Simulation summary

c-boron nitride, C–vacancy complex (C_N–V_N), charge +1, spin 1/2, about Cs symmetry, nucleus: B with 4 N at 1.55 to 1.60 Å, 2.41 Å from the atom with the most spin by DD-PBE0 on HSE06 geometries => isotropic component of the boron-11 hyperfine interaction 5.53 MHz, axial part b of the boron-11 hyperfine tensor (where A∥ = a + 2b) 0.90 MHz, nuclear quadrupole coupling constant of ¹¹B 0.66 MHz, local spin population from Voronoi analysis 0.007 electrons